First-principles data

cubic CIn2La6 (Fm-3m), Zn dopant on an In site, 1 in every 8 substituted | vdW-DF2 | N(E) within ~0.4 eV of E_F: 1.129 states/eV per atom
hexagonal As4CaNi6 (P-6m2), Cu dopant on a Ni site (11-fold site), 1 in every 18 substituted | r²SCAN | N(E) within ~0.4 eV of E_F: 0.555 states/eV per atom
skutterudite BaGe12Pt4, Pd dopant on a Pt site, 1 in every 8 substituted | PBEsol | N(E) within ~0.4 eV of E_F: 0.478 states/eV per atom
tetragonal Ba7Bi3O2 (I4/mmm), Sn dopant on a Bi site (9-fold site), 1 in every 6 substituted | r2SCAN+SOC | N(E) within ~0.4 eV of E_F: 0.351 states/eV per atom